A neutral Hf vacancy defect in orthorhombic MgMnHfSe4 (space group Imma, No. 74) (28-atom cell) was studied in BEEF-vdW, where its density of electronic states g(E) within roughly 0.4 eV on either side of the Fermi level equals 0.397 states/eV per atom, its total magnetic moment per cell equals 0.014 Bohr magnetons and its maximum local spin moment equals 3.699 Bohr magnetons.
Within PET-OMat-S (machine-learned potential), P incorporated on the S sublattice in monoclinic FeSeS (space group P21/c, No. 14) (1 in 8) is found to have a substitution energy E_sub of 0.06 eV.
Within LDA, the (0 1 0) surface of orthorhombic OsTe2 (space group Pnnm, No. 58) (12.8 Å film) is found to have a VBM depth below vacuum of 4.82 eV.
Ta substituting for Nb in NbMoB2 (space group Amm2) (1 in 7) was studied in rSCAN, where its density of electronic states g(E) within roughly 0.4 eV on either side of the Fermi level equals 0.362 states/eV per atom.
orthorhombic Zr2ZnN (space group Cmcm, No. 63) was studied in PET-MAD-S 1.6 (machine-learned potential), where its bulk modulus equals 133 GPa.
Within rMS-RPBEl, Mg incorporated on the In sublattice in rhombohedral InCrO2 (space group R-3m, No. 166) (1 in 7) is found to have a density of electronic states g(E) within roughly 0.4 eV on either side of the Fermi level of 0.251 states/eV per atom, a spin polarization near the Fermi level of 83.59 %, a total magnetic moment per cell of 20.36 Bohr magnetons and a maximum local spin moment of 2.826 Bohr magnetons.
A neutral Ga-on-Hf antisite in rhombohedral Hf2Mn3Ga (space group R-3m, No. 166) (24-atom cell) was studied in LDA, where its density of electronic states g(E) within roughly 0.4 eV on either side of the Fermi level equals 1.111 states/eV per atom.
Within r2SCAN, a neutral Hf-on-Nb antisite in trigonal HfTaNb (space group P3m1, No. 156) (27-atom cell) is found to have a density of electronic states g(E) within roughly 0.4 eV on either side of the Fermi level of 1.179 states/eV per atom.
monoclinic AgIBr2 (space group C2/m, No. 12) was studied in sX-LDA, where its calculated lowest direct band-gap energy E_dir equals 1.078 eV.
La substituting for Y in YRhH6 (space group R-3m) (1 in 8) was studied in r2SCAN, where its lattice parameter a equals 4.456 Å, its unit cell dimension c equals 11.65 Å, its average nearest-neighbor distance at the 12-coordinate dopant site equals 2.535 Å and its volume change per atom equals 1.636 %.
Within PBEsol, Fe incorporated on the Ta sublattice in 2Ha-TaSe2 (1 in 8) is found to have a density of electronic states g(E) within roughly 0.4 eV on either side of the Fermi level of 0.517 states/eV per atom, a total magnetic moment per cell of 0.000 Bohr magnetons and a maximum local spin moment of 0.000 Bohr magnetons.
Mn4Rh8Al3Si (space group Pm-3m) was studied in PBEsol, where its ρ equals 9.084 g/cm^3, its average nearest-neighbor distance ⟨dNN⟩ equals 2.559 Å, its lattice parameter a equals 5.949 Å, its average nearest-neighbor distance around Al (CN = 8) equals 2.588 Å and its average nearest-neighbor distance around Si (CN = 8) equals 2.541 Å.